Computed values

When a surface Hf atom (bonded to 6 O, and to O of the adsorbate; 1.0 Å below the adsorbate-free surface's top heavy atom) beside intact adsorbed hexafluoroacetylacetone (enol) on hydroxylated monoclinic HfO2(001), with 7.6 bridging OH per nm² (coverage 0.95 per nm²) is calculated with r²SCAN on r²SCAN+rVV10 geometries (remark: at best metastable, as a reacted form is lower), the ground-state q_Bader(Hf) is 2.67 e and the Bader charge on core-ionised Hf, counting the hole's positive charge is 2.82 e.